Simulation summary

## tetragonal LiCa2CuN2 (lithium calcium copper nitride) (P4_2/mnm)
r²SCAN results
mean Bader charge on lithium atoms: 0.85 e
mean Bader charge on calcium atoms: 1.43 e
mean Bader charge on copper atoms: 0.05 e
mean Bader charge on nitrogen atoms: -1.88 e

## La3NiIr2Sn3 (P-62m)
r²SCAN results
Ni–Sn nearest-neighbor distance: 2.76 angstrom
Ir–Sn nearest-neighbor distance: 2.92 angstrom
La–Ir nearest-neighbor distance: 3.07 angstrom

## C18H26Lu2N2O20 (P-1)
r2SCAN+rVV10 results
Pugh's ratio B/G: 2.07
longitudinal wave speed cL: 3.50 km s⁻¹
shear wave velocity: 1.90 km s⁻¹
average sound velocity: 2.12 km s⁻¹
Debye temperature θD: 297 K
κL,min: 0.90 W/m·K

## tetragonal Sc-Au-In compound Sc4Au5In (P4/mmm)
r²SCAN results
electronic DOS at the Fermi energy: 0.54 per eV per atom

## MnB2S4O16 (P21/c)
r2SCAN+U results
O 2p orbital occupancy per atom: 4.8
occupied O 2p band center relative to the valence band maximum: -3.88 eV

## tetragonal Sc-Ag-Au compound Sc3AgAu2 (P4/mmm)
r²SCAN results
volume: 19.5 Å³ per atom

## orthorhombic Mg-Cu-Zn compound MgCu2Zn6 (Immm)
r²SCAN results
principal component of the electric field gradient at the magnesium site: 0.59 ×10²¹ V/m²
EFG asymmetry (Mg): 0.17
abs(CQ) for Mg: 2.85 MHz
highest-frequency Mg NQR line: 0.850 MHz
principal component of the electric field gradient at the copper site: -0.47 ×10²¹ V/m²
EFG asymmetry (Cu): 0.32

## monoclinic Ba3Sn4Ge2 (barium tin germanide) (C2/m)
r²SCAN results
maximum ρλ over the transport axes: 846 ×10⁻¹⁶ Ω m²

## hexagonal Ca3RhAl3Si2 (calcium rhodium aluminum silicide) (P-62m)
r²SCAN results
N_3d(EF) of Ca in states/(eV·Ca atom): 0.54
N_4d(EF) of Rh in states/(eV·Rh atom): 0.54
N_3p(EF) of Al in states/(eV·Al atom): 0.73
N_3p(EF) of Si in states/(eV·Si atom): 0.51

## tetragonal Ti2CoNiIr2Al2 (P-4m2)
r²SCAN results
bulk modulus B: 210 GPa

## tetragonal Mg-Pd-Ga compound Mg3Pd4Ga (I4/mmm)
r²SCAN results
mean Bader charge on magnesium atoms: 1.59 e
mean Bader charge on palladium atoms: -1.29 e
mean Bader charge on gallium atoms: 0.37 e

## rhombohedral Ba3PaO6 (barium protactinium oxide) (R-3)
r²SCAN results
E_form: -3.13 eV/atom

## orthorhombic TaRhTe4 (tantalum rhodium telluride) (Pmn2_1)
HSE06 results
computed bandgap: 0.00 eV

## BaMg12 (I4/mmm)
r²SCAN results
mean Bader charge on barium atoms: 1.03 e

## monoclinic Ag2SiS3 (C2/c)
r²SCAN results
electron DOS mass mde: 0.24 m_0
effective conduction band density of states (300 K): 2.9e+18 cm⁻³
energy offset of the second conduction band from the first: 0.76 eV
effective mass of holes: 1.3 m_0
valence-band density-of-states effective mass: 2.2 m_0
Nv at 300 K: 8e+19 cm⁻³

## rhombohedral SrWF6 (strontium tungsten fluoride) (R-3)
r2SCAN+U shifted to the HSE06 gap results
long-wavelength refractive index: 1.49
electronic dielectric constant: 2.22
index of refraction n for 589 nm light: 1.51
optical birefringence (λ → ∞): 0.013
birefringence at 589 nm: 0.025
photon energy hν at the 1 per micron onset of direct absorption: 6.15 eV